Simulation summary

Calculations on the reaction Si-H* + SiH2(NEt2)2 → Si-SiH2(NEt2)* + HNEt2 (ligand exchange on a hydrogen-ended surface) on H-passivated Si(111) with a single H on every outermost Si atom (1.15 nm² surface cell) with r2SCAN+rVV10 yield a zero-point correction to the activation barrier (from the adsorbed state) of 0.11 eV, a zero-point correction to the transition-state energy (relative to the separated reactants) of 0.12 eV, a zero-point correction to the adsorption energy before reaction of 0.01 eV and a zero-point correction to the reaction energy (from the separated reactants to the separated products) of 0.07 eV.
With r2SCAN ΔSCF on r2SCAN+rVV10 geometries, we obtain for a C atom (bonded to 2 H, C and S) of intact adsorbed EtSH on Mo(110) (clean surface) (surface coverage 0.89 nm⁻²) (remark: its lab check passed, but had no case like this; at best metastable, as a reacted form is lower) a core-level C 1s binding energy (from the Fermi level, calibrated to one measured line) of 285.17 eV.
Calculations on the reaction Cl* + H* → HCl(g) (recombinative desorption) at the two atoms of one dimer (Ge-Cl and Ge-H) on otherwise clean Si0.5Ge0.5(001)(2×1) of an unrelaxed epilayer lattice-locked to silicon, −2.0% biaxial strain (surface cell area 2.36 nm²) with HSE06-D3(BJ)//r2SCAN+rVV10 (remark: r2SCAN+rVV10 missed its lab check on barriers; one random arrangement of the alloy; the reference surface relaxed to a lower form) yield an activation barrier of 1.71 eV, a reverse barrier (from the adsorbed products) of 0.13 eV and an overall barrier (largest rise from any state to a later one, desorption included) of 1.82 eV.
With HSE06 on r2SCAN geometries, we obtain for an O atom (bonded to 2 In and 1 Zn; 3.81 Å from the defect) at an O vacancy (charge 0; the missing O was bonded to 2 In, 1 Ga and 1 Zn; nearest metals Ga at 2.0 Å, Zn at 2.5 Å, In at 2.6 Å, In at 2.9 Å and Zn at 3.3 Å) in a-InGaZnO4 at a low density of 4.75 g/cm³ (remark: such values missed their lab check; a learned potential made the glass) a quadrupole coupling C_Q of ¹⁷O of 5.16 MHz.
Calculations on an In atom (with a share of the trapped electrons; neighbours O at 2.08, 2.09, 2.16 and 2.20 Å; nearest metal In at 2.93 Å; 2.3 Å from the defect) at an O vacancy (charge 0; the missing O was bonded to 2 In and 1 Ga; nearest metals In at 1.8 Å, In at 2.3 Å, Ga at 3.0 Å, Ga at 3.1 Å and Ga at 3.3 Å) in amorphous In-Ga oxide (In:Ga = 1:1) with r2SCAN ΔSCF (remark: not checked against measurements; a learned potential made the glass) yield a core-level In 3d binding-energy shift (relative to its element's mean in the defect-free film) of -0.03 eV.
Calculations on the reaction [C2H2N3]* + HfCl4 → Cl* + [C2H2N3]HfCl3 at a full inhibitor layer of 1,2,4-triazole (bound by triazole + OH* → C2H2N3* + H2O; 3.4 per nm²) on a-SiO2 with an OH site density of 4.1 sites/nm² (1.45 nm² surface unit cell) with optB88-vdW//r2SCAN+rVV10 (remark: not checked against measurements; one patch of a glass that a learned potential made; the slab has a lower form) yield a reaction energy (from the separated reactants to the adsorbed products) of -0.76 eV and a reaction energy (from the separated reactants to the separated products) of 0.34 eV.
Calculations on an O atom (bonded to 1 In and 2 Ga; 2.55 Å from the defect) at interstitial H (charge -1; as H on metal; nearest metals Ga at 1.5 Å, In at 3.0 Å, In at 3.0 Å, Ga at 3.1 Å and Ga at 3.2 Å) in amorphous indium gallium oxide with an atomic In:Ga ratio of 1:2 with DFT (r2SCAN) (remark: such values missed their lab check; a learned potential made the glass; usually not the lowest form at this charge) yield a quadrupole coupling C_Q of ¹⁷O of 5.09 MHz and a field-gradient asymmetry η of 0.44.
Calculations on Ti-doped wurtzite Al0.75Sc0.25N with Ti on 18.8% of cation sites and charge-compensating vacancies on 6.25% of cation sites (0 GPa, Al24Sc12Ti9N48 quasirandom supercell, single configuration) with hybrid DFT (HSE06) (remark: not checked against measurements) yield a lattice constant a of 3.328 Å and a lattice constant c of 4.710 Å.